Simulation summary

H-type La2Si2O7 (space group P-1), (001) surface, against: SiC by band alignment (HSE06, as a correction to r2SCAN) => HSE06 conduction band offset relative to cubic SiC 3.41 eV, Ev(cubic SiC) − Ev at the HSE06 level 0.94 eV, lowest carrier injection barrier from cubic-phase SiC calculated with HSE06 for the lowest-energy facet 0.94 eV